Simulation summary

compound & symmetry & measured & theory & result \\
\hline
tetragonal CaCuSnF & P4/nmm, #129 & - & r2SCAN & calculated density 5.42 g cm⁻³; E$_{hull}$ (compound itself excluded from the hull) 102 meV/atom; cohesive energy (E$_{coh}$) 4.23 eV/atom; DOS at E$_F$ 0.16 per eV per atom \\
cubic Ca$_3$NF$_3$ & Pm$\bar{3}$m, #221 & - & r2SCAN & calculated density 2.91 g cm⁻³; E$_{hull}$ (compound itself excluded from the hull) 33 meV/atom; cohesive energy (E$_{coh}$) 5.03 eV/atom \\
Au4AlSn5 & P3m1 & - & r2SCAN & calculated density 10.05 g cm⁻³; cohesive energy (E$_{coh}$) 3.48 eV/atom; DOS at E$_F$ 0.309 per eV per atom \\
ZrI2Cl & Pmmn & - & r2SCAN+rVV10 & calculated density 4.51 g cm⁻³; E$_{hull}$ (compound itself excluded from the hull) 6 meV/atom; cohesive energy (E$_{coh}$) 3.99 eV/atom \\
orthorhombic KCrBr$_3$ & Pnma, #62 & - & r2SCAN & calculated density 3.82 g cm⁻³; E$_{hull}$ (compound itself excluded from the hull) 9 meV/atom; cohesive energy (E$_{coh}$) 3.06 eV/atom \\
orthorhombic PaPtGe & Imm2, #44 & - & r2SCAN & calculated density 13.97 g cm⁻³; E$_{hull}$ (compound itself excluded from the hull) -137 meV/atom; cohesive energy (E$_{coh}$) 6.27 eV/atom; DOS at E$_F$ 0.43 per eV per atom \\
TlNbO3 & C2/m & - & r2SCAN & calculated density 6.86 g cm⁻³; E$_{hull}$ (compound itself excluded from the hull) -31 meV/atom; cohesive energy (E$_{coh}$) 5.73 eV/atom \\
Pt2SeI2 & I-4m2 & - & r2SCAN+rVV10 & calculated density 8.61 g cm⁻³; cohesive energy (E$_{coh}$) 3.75 eV/atom \\
Fr2PdBr2Cl2 & Cmmm & - & r2SCAN+rVV10 & calculated density 4.65 g cm⁻³; E$_{hull}$ (compound itself excluded from the hull) 16 meV/atom \\
tetragonal TlNd(CN)$_4$ & P4/nbm, #125 & - & r2SCAN & calculated density 4.29 g cm⁻³; E$_{hull}$ (compound itself excluded from the hull) 528 meV/atom \\
hexagonal V$_2$Pt & P6$_3$/mmc, #194 & - & PBE & calculated density 11.31 g cm⁻³; E$_{hull}$ (compound itself excluded from the hull) 190 meV/atom; cohesive energy (E$_{coh}$) 5.72 eV/atom; DOS at E$_F$ 1.04 per eV per atom \\
1T-Sc$_2$CCl$_2$ & - & - & r2SCAN & calculated density 3.06 g cm⁻³; E$_{hull}$ (compound itself excluded from the hull) -61 meV/atom; cohesive energy (E$_{coh}$) 5.48 eV/atom \\
orthorhombic (NO$_2$)OsF$_6$ & Cmmm, #65 & - & r2SCAN+rVV10 & calculated density 4.61 g cm⁻³; E$_{hull}$ (compound itself excluded from the hull) -67 meV/atom; cohesive energy (E$_{coh}$) 3.93 eV/atom \\
geikielite (MgTiO$_3$) & - & density 3.85 g/cm³ (hexagonal, 298 K) & r2SCAN+U & calculated density 3.89 g cm⁻³ \\
NiAs-type FeS & P6$_3$/mmc, #194 & density 4.84 g/cm³ (NiAs type), cohesive energy 4.14 eV per atom (NiAs type) & r2SCAN & calculated density 4.87 g cm⁻³; cohesive energy (E$_{coh}$) 4.24 eV/atom; DOS at E$_F$ 0.676 per eV per atom \\
orthorhombic Na$_2$Ni$_2$Pd$_3$S$_6$ & Immm, #71 & - & r2SCAN+rVV10 & calculated density 4.98 g cm⁻³; cohesive energy (E$_{coh}$) 4.02 eV/atom \\
trigonal La$_2$ThC$_2$ & P$\bar{3}$m1, #164 & - & r2SCAN+rVV10 & calculated density 7.22 g cm⁻³; E$_{hull}$ (compound itself excluded from the hull) -18 meV/atom; cohesive energy (E$_{coh}$) 6.37 eV/atom; DOS at E$_F$ 0.55 per eV per atom \\
cubic KFeO$_3$ & I4$_1$32, #214 & - & r2SCAN+U & calculated density 3.88 g cm⁻³; E$_{hull}$ (compound itself excluded from the hull) 199 meV/atom \\
triclinic Li$_2$Fe$_3$O$_5$ & P$\bar{1}$, #2 & - & r2SCAN & calculated density 4.77 g cm⁻³; cohesive energy (E$_{coh}$) 4.92 eV/atom; DOS at E$_F$ 0.06 per eV per atom \\
Mn3SBr2Cl3 & P1 & - & r2SCAN+rVV10 & calculated density 3.69 g cm⁻³; E$_{hull}$ (compound itself excluded from the hull) 94 meV/atom; cohesive energy (E$_{coh}$) 3.54 eV/atom \\
cubic Na$_3$AlF$_6$ & Fm$\bar{3}$m, #225 & density 2.77 g/cm³ (cubic, high-temperature phase, stable above 565 C) & r2SCAN & calculated density 2.86 g cm⁻³; E$_{hull}$ (compound itself excluded from the hull) 68 meV/atom; cohesive energy (E$_{coh}$) 4.54 eV/atom \\
triclinic Al(OH)F$_2$ & P1, #1 & - & r2SCAN & calculated density 3.11 g cm⁻³; E$_{hull}$ (compound itself excluded from the hull) 10 meV/atom; cohesive energy (E$_{coh}$) 5.04 eV/atom \\
hexagonal Rh$_6$Sn$_5$B$_2$ & P$\bar{6}$2m, #189 & - & PBE & calculated density 9.47 g cm⁻³; E$_{hull}$ (compound itself excluded from the hull) -20 meV/atom; cohesive energy (E$_{coh}$) 5.27 eV/atom; DOS at E$_F$ 0.28 per eV per atom \\
tetragonal GdRh$_2$GeSi & I4mm, #107 & - & PBE & calculated density 8.90 g cm⁻³; E$_{hull}$ (compound itself excluded from the hull) -4 meV/atom; cohesive energy (E$_{coh}$) 5.69 eV/atom; DOS at E$_F$ 0.40 per eV per atom \\
orthorhombic La$_3$RhAu$_5$ & Amm2, #38 & - & r2SCAN & calculated density 11.50 g cm⁻³; E$_{hull}$ (compound itself excluded from the hull) 34 meV/atom; cohesive energy (E$_{coh}$) 4.64 eV/atom; DOS at E$_F$ 0.60 per eV per atom \\
monoclinic AuPClF$_3$ & P2$_1$/m, #11 & - & r2SCAN+rVV10 & calculated density 4.94 g cm⁻³; E$_{hull}$ (compound itself excluded from the hull) -8 meV/atom; cohesive energy (E$_{coh}$) 3.79 eV/atom \\
orthorhombic NaNiO$_2$ & Pmmn, #59 & NaNiO2 (monoclinic low-temperature form, C2/m): density 4.72 g/cm³ & r2SCAN+U & calculated density 4.77 g cm⁻³ \\
ReCoO4I & R3m, no. 160 & - & r2SCAN & calculated density 4.44 g cm⁻³; E$_{hull}$ (compound itself excluded from the hull) 65 meV/atom; cohesive energy (E$_{coh}$) 4.87 eV/atom \\
VS2Br2 & C2/m & - & r2SCAN+rVV10 & calculated density 3.86 g cm⁻³; cohesive energy (E$_{coh}$) 3.62 eV/atom \\
cubic PtSbTe & P2$_1$3, #198 & - & r2SCAN+rVV10 & calculated density 10.40 g cm⁻³; E$_{hull}$ (compound itself excluded from the hull) 48 meV/atom; cohesive energy (E$_{coh}$) 4.24 eV/atom; DOS at E$_F$ 0.43 per eV per atom \\
CsVMnAs2 & Cccm & - & r2SCAN+rVV10 & calculated density 4.97 g cm⁻³; E$_{hull}$ (compound itself excluded from the hull) 31 meV/atom; cohesive energy (E$_{coh}$) 3.70 eV/atom \\
orthorhombic NbVO$_4$ & Pna2$_1$, #33 & - & r2SCAN+rVV10 & calculated density 5.31 g cm⁻³; cohesive energy (E$_{coh}$) 6.70 eV/atom \\